First-principles data

formula  symmetry  functional  enthalpy of formation [eV per atom]
HfCaCs<sub>2</sub>O<sub>4</sub>  I-4, #82  r²SCAN  -2.8
Mg<sub>4</sub>P<sub>2</sub>Te  R-3m, #166  HSE  -0.7